Formula, Symmetry, Theory, Remark, Highest phonon wavenumber at q = 0 (without LO–TO splitting) [cm⁻¹]
Hg₅SeTe₄, I4̄, PET-OMAD-S (machine-learned potential), without LO-TO splitting, 157
NbMoPd₄, Pmmm, PET-MAD-S 1.6 (machine-learned potential), without LO-TO splitting, 218
BiAsS₃, Pnma, PET-OMat-S (machine-learned potential), without LO-TO splitting, 322
RbBeCl₃, Cmc2₁, PET-OMAD-S (machine-learned potential), without LO-TO splitting, 618